Task: estimate the DD-r2SCAN result for N on C's site next to interstitial F in 4H-SiC (P63mc) (in its lowest form at each charge) (remark: the pair may not be bound; not checked against measurements).
Answer: P<sub>min</sub> (q = +2, E<sub>F</sub> at VBM), lowest principal value of the elastic dipole tensor P<sub>ij</sub> (P > 0 for expansion) 5.4 eV, P<sub>2</sub> (principal elastic dipole components ordered P<sub>1</sub> ≤ P<sub>2</sub> ≤ P<sub>3</sub>, positive = expansive), q = +2, E<sub>F</sub> = E<sub>VBM</sub> 6.1 eV and P<sub>max</sub>(q = +2, E<sub>F</sub> = E<sub>VBM</sub>), largest eigenvalue of the elastic dipole tensor (positive = expansion) 18.8 eV

Task: estimate the r²SCAN result for an O atom (neighbours Ga at 1.86 Å (which has 4 O), In at 2.10 Å (3 O), In at 2.19 Å (6 O); 2.96 Å from the defect) at an O vacancy holding one H (charge 0; as H on metal; the missing O was bonded to 2 In and 1 Zn; nearest metals Zn at 1.7 Å, In at 2.3 Å, In at 2.4 Å, Ga at 3.2 Å and Ga at 3.7 Å) in low-density a-InGaZnO<sub>4</sub> (ρ = 4.75 g/cm³) (remark: not checked against measurements; a learned potential made the glass; this form is never the stable one in HSE06).
Answer: ¹⁷O isotropic hfcc -79.0 MHz, smallest-magnitude principal value of the ¹⁷O hyperfine tensor -69.5 MHz, ¹⁷O hyperfine tensor eigenvalue of second-largest magnitude -69.8 MHz and ¹⁷O hyperfine principal value (largest in magnitude) -97.8 MHz

Task: estimate the r2SCAN+rVV10//rev-vdW-DF2 result for the reaction Ru(dmpd)* + O* → Ru* + CH3C(CH2)CHC(CH3)CH2O* on Ru(10-11) (dmpd: 2,4-dimethylpentadienyl) (remark: the same calculation in rev-vdW-DF2 missed its lab check; the saddle is only one stage's, and another may be higher; a much lower path may exist; DFT didn't follow the whole path).
Answer: E<sub>a</sub> relative to separately adsorbed reactants 3.43 eV

Q: What does r2SCAN+rVV10//rev-vdW-DF2 give for surface decomposition of CH<sub>3</sub>OH* to CH<sub>3</sub>O* + H* on the Si termination of Mo<sub>5</sub>Si<sub>3</sub>(110) (remark: the same calculation in rev-vdW-DF2 missed its lab check)?
A: The activation energy from the adsorbed reactant is 0.49 eV and the energy of the activated complex relative to the reactant in the gas phase is -0.28 eV.

Q: What does DFT-LDA give for polar orthorhombic (Pca21) Hf<sub>0.5</sub>Zr<sub>0.5</sub>O<sub>2</sub> with Sc on 12.5% of the cation sites and Nb on 12.5% of the cation sites (unstressed, disorder represented by a single Hf<sub>12</sub>Zr<sub>12</sub>Sc<sub>4</sub>Nb<sub>4</sub>O<sub>64</sub> quasirandom cell) (remark: not checked against measurements)?
A: The a-axis lattice parameter is 5.177 Å, the lattice constant b is 4.966 Å and the cell length c is 4.991 Å.

Q: What does r2SCAN on r2SCAN+rVV10 geometries give for the adsorbed product of the step O-H* + O-HfBr3* → (O)2HfBr2* + HBr (earlier: HfBr4 binds at O-H and loses Br as HBr) on amorphous SiO2 with 4.1 OH per nm² (coverage 0.69 per nm²) (remark: one small patch, and a learned potential made the glass; the surface is metastable, as it has a lower form; the product may have lower forms)?
A: The vacuum level (VL) shift due to the adsorbate, referenced to the adsorbate-free surface is 0.03 eV.

Task: estimate the B2GP-PLYP-D3(BJ)//ωB97X-D3(BJ) result for the gas-phase dissociative electron attachment e⁻ + GaMe2(NCO) → GaMe2 + NCO⁻ (remark: not checked against measurements).
Answer: thermochemical threshold E<sub>th</sub>(0 K) 1.24 eV

Task: estimate the r2SCAN+rVV10 result for H incorporated on the Se sublattice (HSe) in cristobalite-like germanium diselenide (I-42d, #122).
Answer: net atomic charge of H from Bader analysis, defect charge state +1 -0.26 e, net atomic charge of H from Bader analysis, defect charge state 0 -0.21 e and net atomic charge of H from Bader analysis, defect charge state -1 -0.25 e

Task: estimate the optB88-vdW//rev-vdW-DF2 result for Zn(C<sub>2</sub>H<sub>5</sub>)* + MoF<sub>5</sub>* → Zn(C<sub>2</sub>H<sub>5</sub>)F* + MoF<sub>4</sub>* on Mo(110) (remark: this method puts whole depositions too far uphill).
Answer: ΔE<sub>r</sub> (each adsorbed species calculated separately) -0.16 eV

Q: What does RPBE//rev-vdW-DF2 give for CHCHCHCHCHO adsorbed on the Cu (111) facet (remark: the same calculation in rev-vdW-DF2 missed its lab check)?
A: The ΔE<sub>f</sub> (vs. CH<sub>4</sub>(g), H<sub>2</sub>O(g), H<sub>2</sub>(g)) is 8.75 eV.

Task: estimate the r²SCAN result for alpha-LiBi.
Answer: a-axis length 3.330 Å and cell length c 4.310 Å
Measurements on it find a = 4.75 Å (L1_0, face-centred tetragonal cell).

Task: estimate the scalar-relativistic CCSD(T) result for an isolated pair of neutral Ar and Cs atoms (lowest electronic state found, relative to the separate atoms) (remark: not checked against measurements).
Answer: interaction energy at a separation of 1.5 Å 37.18 eV, interaction energy at a separation of 1.6 Å 27.53 eV, interaction energy at a separation of 1.8 Å 15.17 eV, interaction energy at a separation of 2 Å 8.284 eV, interaction energy at a separation of 2.2 Å 4.436 eV and interaction energy at a separation of 2.4 Å 2.326 eV

Task: estimate the GGA-PBEsol result for the polar o-phase of HfO<sub>2</sub> (Pca2₁) ((101)-oriented film, ε = +3% (biaxial), monodomain, x1 along the long cell axis, x3 along P referenced to fluorite) (remark: not checked against measurements; functionals disagree widely).
Answer: e<sub>33</sub> -2.10 C m⁻²

Task: estimate the PBE0-D3(BJ) result for gaseous ZrMe2 (remark: a ground state's spin is unsure).
Answer: singlet–triplet gap, E(triplet) − E(singlet) -8.1 kJ mol⁻¹

Q: What does PBE0-D3(BJ)/SMD//B3LYP-D4 with no outer waters give for the aqueous conversion of [MoF(OH)3(H2O)2] (distorted octahedral, triplet) to [MoF(OH)3(H2O)] (trigonal bipyramidal, triplet) (balanced by liquid water) (remark: not checked against measurements)?
A: The standard ΔG at 25 °C is -11.3 kJ mol⁻¹.

Task: estimate the GGA-PBEsol result for C-substituted Hf<sub>0.5</sub>Zr<sub>0.5</sub>O<sub>2</sub> (monoclinic, P21/c) with a C cation fraction of 6.25% (unstressed, disorder represented by a single Hf<sub>15</sub>Zr<sub>15</sub>C<sub>2</sub>O<sub>64</sub> quasirandom cell) (remark: not checked against measurements).
Answer: mean electronic dielectric constant 4.94